We ran PBEsol on trigonal As$_4$GaSb$_3$ in #156 and found that its lattice parameter along the a axis is 4.743 Å, its lattice parameter c is 11.80 Å, its ρ$_{calc}$ is 5.309 g cm⁻³, its mean nearest-neighbour distance is 2.677 Å, its d$_{min}$(As–first shell) is 2.580 Å and its distance from As to its farthest first-shell neighbor is 2.755 Å.